Simulation summary

Q: What does RPA@r2SCAN give for cubic FeV3 (space group Pm-3n, cubic) (remark: doubtful: it includes the strain energy of another functional's geometry)?
A: The E_form is -0.1 eV per atom.

Task: estimate the r2SCAN result for Zn7S3Te4 (space group Imm2).
Answer: E_form -0.7 eV per atom

Q: What does SCAN give for tetragonal AgRh2MgB (space group P4/mmm, tetragonal)?
A: The E_form is -0.3 eV per atom.

Q: What does r2SCAN+rVV10 give for rhombohedral CdNiBa2 (space group R3m, rhombohedral)?
A: The E_form is -0.1 eV per atom.

Q: What does MS-B86bl give for In4NAs2P (space group R3m)?
A: The E_form is 0.0 eV per atom.

Task: estimate the OFR2 result for monoclinic InZnBa (space group C2/m, monoclinic) (remark: doubtful: it includes the strain energy of another functional's geometry).
Answer: E_form -0.4 eV per atom

Q: What does r2SCAN give for tetragonal PtLaGe3 (space group I4mm, tetragonal)?
A: The E_form is -0.8 eV per atom.

Task: estimate the WC result for tetragonal Ag2TeI4 (space group I4/m, tetragonal) (remark: doubtful: it includes the strain energy of another functional's geometry).
Answer: E_form -0.3 eV per atom